FrNO$_2$ [P3$_1$21, no. 152] by r²SCAN => zz component of the O electric-field-gradient tensor in its principal axis system -19.8 ×10²¹ V/m², EFG asymmetry parameter η at the O site 0.52, absolute value of the nuclear quadrupole coupling constant of oxygen 12.2 MHz, highest NQR transition frequency for O 3.51 MHz
Zr2CuAs [P21/m] by r²SCAN => zz component of the Cu electric-field-gradient tensor in its principal axis system 3.21 ×10²¹ V/m², EFG asymmetry parameter η at the Cu site 0.64, absolute value of the nuclear quadrupole coupling constant of copper 17.1 MHz, highest NQR transition frequency for Cu 9.11 MHz, zz component of the As electric-field-gradient tensor in its principal axis system 2.53 ×10²¹ V/m², EFG asymmetry parameter η at the As site 0.82
Cs$_2$Li$_2$PuS$_4$ [C2/m, no. 12] by r2SCAN+rVV10 => zz component of the Cs electric-field-gradient tensor in its principal axis system -7.99 ×10²¹ V/m², EFG asymmetry parameter η at the Cs site 0.02, absolute value of the nuclear quadrupole coupling constant of cesium 0.662 MHz, highest NQR transition frequency for Cs 0.142 MHz, zz component of the Li electric-field-gradient tensor in its principal axis system 0.057 ×10²¹ V/m², EFG asymmetry parameter η at the Li site 0.84
AgPd$_4$Te$_8$ [F$\bar{4}$3m, no. 216] by r2SCAN+rVV10 => zz component of the Ag electric-field-gradient tensor in its principal axis system 0.00 ×10²¹ V/m², zz component of the Pd electric-field-gradient tensor in its principal axis system -2.14 ×10²¹ V/m², EFG asymmetry parameter η at the Pd site 0.00, absolute value of the nuclear quadrupole coupling constant of palladium 34.2 MHz, highest NQR transition frequency for Pd 10.3 MHz
LaTiTa3O11 [C2] by r²SCAN => zz component of the Ti electric-field-gradient tensor in its principal axis system 4.39 ×10²¹ V/m², EFG asymmetry parameter η at the Ti site 0.89, absolute value of the nuclear quadrupole coupling constant of titanium 26.2 MHz, highest NQR transition frequency for Ti 5.14 MHz
K$_2$NaScI$_6$ [R3, no. 146] by r2SCAN+rVV10 => zz component of the Na electric-field-gradient tensor in its principal axis system 0.108 ×10²¹ V/m², EFG asymmetry parameter η at the Na site 0.00, absolute value of the nuclear quadrupole coupling constant of sodium 0.271 MHz, highest NQR transition frequency for Na 0.135 MHz, zz component of the Sc electric-field-gradient tensor in its principal axis system 0.13 ×10²¹ V/m², EFG asymmetry parameter η at the Sc site 0.00
HgAl$_2$Te$_3$S [P1, no. 1] by r2SCAN+rVV10 => zz component of the S electric-field-gradient tensor in its principal axis system -7.30 ×10²¹ V/m², EFG asymmetry parameter η at the S site 0.35, absolute value of the nuclear quadrupole coupling constant of sulfur 12.3 MHz, highest NQR transition frequency for S 6.25 MHz
Sc3SiN [Cmcm] by r²SCAN => zz component of the Si electric-field-gradient tensor in its principal axis system 4.36 ×10²¹ V/m², EFG asymmetry parameter η at the Si site 0.25, zz component of the N electric-field-gradient tensor in its principal axis system 0.58 ×10²¹ V/m², EFG asymmetry parameter η at the N site 0.93, absolute value of the nuclear quadrupole coupling constant of nitrogen 0.286 MHz, highest NQR transition frequency for N 0.281 MHz
Gd$_4$Ni$_2$Zn$_3$ [P2/m, no. 10] by r²SCAN => zz component of the Ni electric-field-gradient tensor in its principal axis system 5.85 ×10²¹ V/m², EFG asymmetry parameter η at the Ni site 0.59, absolute value of the nuclear quadrupole coupling constant of nickel 22.9 MHz, highest NQR transition frequency for Ni 12.1 MHz
SrP$_2$O$_6$ [C2/c, no. 15] by r²SCAN => zz component of the Sr electric-field-gradient tensor in its principal axis system 3.80 ×10²¹ V/m², EFG asymmetry parameter η at the Sr site 0.58, absolute value of the nuclear quadrupole coupling constant of strontium 28.1 MHz, highest NQR transition frequency for Sr 4.55 MHz, zz component of the P electric-field-gradient tensor in its principal axis system -7.53 ×10²¹ V/m², EFG asymmetry parameter η at the P site 0.52
K$_2$CaCd$_2$O$_4$ [C2/m, no. 12] by r²SCAN => zz component of the K electric-field-gradient tensor in its principal axis system 3.37 ×10²¹ V/m², EFG asymmetry parameter η at the K site 0.79, absolute value of the nuclear quadrupole coupling constant of potassium 4.91 MHz, highest NQR transition frequency for K 2.70 MHz, zz component of the Ca electric-field-gradient tensor in its principal axis system 2.55 ×10²¹ V/m², EFG asymmetry parameter η at the Ca site 0.83
Pd$_8$SnSb$_2$ [Cm, no. 8] by r²SCAN => zz component of the Sn electric-field-gradient tensor in its principal axis system 3.83 ×10²¹ V/m², EFG asymmetry parameter η at the Sn site 0.86, zz component of the Sb electric-field-gradient tensor in its principal axis system -8.03 ×10²¹ V/m², EFG asymmetry parameter η at the Sb site 0.82, absolute value of the nuclear quadrupole coupling constant of antimony 105 MHz, highest NQR transition frequency for Sb 28.7 MHz
Tm$_2$Fe$_2$Si$_2$C [C2/m, no. 12] by r²SCAN => zz component of the Fe electric-field-gradient tensor in its principal axis system -2.75 ×10²¹ V/m², EFG asymmetry parameter η at the Fe site 0.64, zz component of the Si electric-field-gradient tensor in its principal axis system 3.60 ×10²¹ V/m², EFG asymmetry parameter η at the Si site 0.77, zz component of the C electric-field-gradient tensor in its principal axis system -2.94 ×10²¹ V/m², EFG asymmetry parameter η at the C site 0.46
TlAuPSe2S [C2/m] by r2SCAN+rVV10 => zz component of the Tl electric-field-gradient tensor in its principal axis system -5.18 ×10²¹ V/m², EFG asymmetry parameter η at the Tl site 0.65, zz component of the P electric-field-gradient tensor in its principal axis system -1.55 ×10²¹ V/m², EFG asymmetry parameter η at the P site 0.27, zz component of the Se electric-field-gradient tensor in its principal axis system 39.3 ×10²¹ V/m², EFG asymmetry parameter η at the Se site 0.97
TaO(PO$_4$) [Cc, no. 9] by r²SCAN => zz component of the Ta electric-field-gradient tensor in its principal axis system -36.9 ×10²¹ V/m², EFG asymmetry parameter η at the Ta site 0.26, absolute value of the nuclear quadrupole coupling constant of tantalum 2827 MHz, highest NQR transition frequency for Ta 602 MHz, zz component of the P electric-field-gradient tensor in its principal axis system 1.12 ×10²¹ V/m², EFG asymmetry parameter η at the P site 0.82
CuAsBrCl$_6$ [P1, no. 1] by r2SCAN+U+rVV10 => zz component of the Cu electric-field-gradient tensor in its principal axis system -11.5 ×10²¹ V/m², EFG asymmetry parameter η at the Cu site 0.25, absolute value of the nuclear quadrupole coupling constant of copper 60.9 MHz, highest NQR transition frequency for Cu 30.8 MHz, zz component of the As electric-field-gradient tensor in its principal axis system -16.2 ×10²¹ V/m², EFG asymmetry parameter η at the As site 0.62
PuRu$_3$B$_2$ [P6/mmm, no. 191] by r²SCAN => zz component of the Ru electric-field-gradient tensor in its principal axis system 9.52 ×10²¹ V/m², EFG asymmetry parameter η at the Ru site 0.36, absolute value of the nuclear quadrupole coupling constant of ruthenium 106 MHz, highest NQR transition frequency for Ru 31.0 MHz, zz component of the B electric-field-gradient tensor in its principal axis system -0.07 ×10²¹ V/m², EFG asymmetry parameter η at the B site 0.00
Sc$_4$GePTe$_2$ [P2/m, no. 10] by r²SCAN => zz component of the Ge electric-field-gradient tensor in its principal axis system 0.67 ×10²¹ V/m², EFG asymmetry parameter η at the Ge site 0.24, absolute value of the nuclear quadrupole coupling constant of germanium 3.17 MHz, highest NQR transition frequency for Ge 0.525 MHz, zz component of the P electric-field-gradient tensor in its principal axis system -0.20 ×10²¹ V/m², EFG asymmetry parameter η at the P site 0.07
La3PI3 [I4132] by r2SCAN+rVV10 => zz component of the I electric-field-gradient tensor in its principal axis system 7.34 ×10²¹ V/m², EFG asymmetry parameter η at the I site 0.49, absolute value of the nuclear quadrupole coupling constant of iodine 122 MHz, highest NQR transition frequency for I 35.1 MHz
AgCu$_2$TeSe$_4$ [I$\bar{4}$2m, no. 121] by r2SCAN+rVV10 => zz component of the Ag electric-field-gradient tensor in its principal axis system -0.68 ×10²¹ V/m², EFG asymmetry parameter η at the Ag site 0.00, zz component of the Cu electric-field-gradient tensor in its principal axis system -1.36 ×10²¹ V/m², EFG asymmetry parameter η at the Cu site 0.00, absolute value of the nuclear quadrupole coupling constant of copper 7.23 MHz, highest NQR transition frequency for Cu 3.61 MHz
tetragonal K₃MnH₅ [I4/mcm, #140] by r²SCAN => zz component of the Mn electric-field-gradient tensor in its principal axis system -2.21 ×10²¹ V/m², EFG asymmetry parameter η at the Mn site 0.00, absolute value of the nuclear quadrupole coupling constant of manganese 17.6 MHz, highest NQR transition frequency for Mn 5.28 MHz
Fr2BePo2 [Ibam] by r2SCAN+rVV10 => zz component of the Fr electric-field-gradient tensor in its principal axis system -10.3 ×10²¹ V/m², EFG asymmetry parameter η at the Fr site 0.78, zz component of the Be electric-field-gradient tensor in its principal axis system 0.05 ×10²¹ V/m², EFG asymmetry parameter η at the Be site 0.83, absolute value of the nuclear quadrupole coupling constant of beryllium 0.064 MHz, highest NQR transition frequency for Be 0.035 MHz
GdYO$_2$S [P3m1, no. 156] by r²SCAN => zz component of the Gd electric-field-gradient tensor in its principal axis system 1.56 ×10²¹ V/m², EFG asymmetry parameter η at the Gd site 0.01, absolute value of the nuclear quadrupole coupling constant of gadolinium 48.0 MHz, highest NQR transition frequency for Gd 24.0 MHz, zz component of the Y electric-field-gradient tensor in its principal axis system 0.94 ×10²¹ V/m², EFG asymmetry parameter η at the Y site 0.00
Y$_2$InGa$_2$ [P4/mbm, no. 127] by r²SCAN => zz component of the Y electric-field-gradient tensor in its principal axis system -6.09 ×10²¹ V/m², EFG asymmetry parameter η at the Y site 0.64, zz component of the In electric-field-gradient tensor in its principal axis system -4.58 ×10²¹ V/m², EFG asymmetry parameter η at the In site 0.00, absolute value of the nuclear quadrupole coupling constant of indium 85.6 MHz, highest NQR transition frequency for In 14.3 MHz